Computed values

| crystal | symmetry | theory | result |
|---|---|---|---|
| C14H14ClN3O2 | P21 | r²SCAN+rVV10 | electron effective mass along [010] 1.7 m0; electron effective mass along [100] 14 m0 |
| Cs3SrCr2Cl9 | C2 | r²SCAN+U+rVV10 | electron mass in a direction 12° away from the perpendicular to the b–c plane 0.83 m0; electron effective mass at 12° from the c axis 5.0 m0; electron effective mass along [010] 5.1 m0 |
| triclinic Br8 H2 K1 Np1 | P-1 | r²SCAN+rVV10 | me* along [011] 1.7 m0; electron mass in a direction 9° away from the perpendicular to the b–c plane 18 m0 |
| MgSnO3 | I4/mcm | r²SCAN | effective mass of conduction electrons within the a–b plane 0.26 m0; me* along c 0.28 m0 |
| orthorhombic Al1 Ca11 Sb9 | Iba2 | r²SCAN+rVV10 | electron effective mass along [010] 0.64 m0; me* along c 1.5 m0; electron effective mass along [100] 10 m0 |
| monoclinic Mn1 O6 Te1 Zn2 | C2/c | r²SCAN+U | electron m* at 3° relative to [10−1] 0.29 m0; electron effective mass along [010] 0.32 m0; electron m* at 28° relative to [101] 0.33 m0 |
| monoclinic Al1 Cu1 F6 Tl1 | C2 | r²SCAN | electron mass in a direction 7° away from the perpendicular to the b–c plane 11 m0; electron effective mass at 7° from the c axis 36 m0 |
| Cs2LiScCl6 | R-3m | r²SCAN+rVV10 | effective mass of conduction electrons within the a–b plane 5.2 m0 |
| orthorhombic K1 O6 Te2 Y1 | Pnma | r²SCAN | electron effective mass along [010] 1.1 m0; electron effective mass along [100] 1.8 m0; me* along c 2.9 m0 |
| trigonal Al1 O6 W1 Y1 | P-31c | r²SCAN | effective mass of conduction electrons within the a–b plane 1.1 m0; me* along c 2.4 m0 |
| monoclinic Cl3 P1 Zn3 | Pm | r²SCAN+rVV10 | electron m* at 18° relative to [101] 0.31 m0; electron effective mass along [010] 0.33 m0; electron m* at 16° relative to [10−1] 0.34 m0 |
| rhombohedral Bi6 Mo1 O12 | R-3 | r²SCAN | effective mass of conduction electrons within the a–b plane 1.4 m0; me* along c 1.1 m0 |
| orthorhombic Mg1 Te2 Zn1 | Pmn21 | r²SCAN+rVV10 | electron effective mass along [100] 0.15 m0; electron effective mass along [010] 0.26 m0; me* along c 0.34 m0 |
| monoclinic Cs2 La1 S4 Tb1 | P2/m | r²SCAN+rVV10 | electron effective mass along [010] 0.49 m0; electron mass in a direction 2° away from the perpendicular to the b–c plane 0.54 m0; electron effective mass at 2° from the c axis 0.61 m0 |
| rhombohedral Au1 F6 Ni1 | R-3 | r²SCAN+U | effective mass of conduction electrons within the a–b plane 4.6 m0; me* along c 2.1 m0 |
| tetragonal Cl10 O1 Re2 Tl3 | I4/mmm | r²SCAN+rVV10 | effective mass of conduction electrons within the a–b plane 8.4 m0; me* along c 3.7 m0 |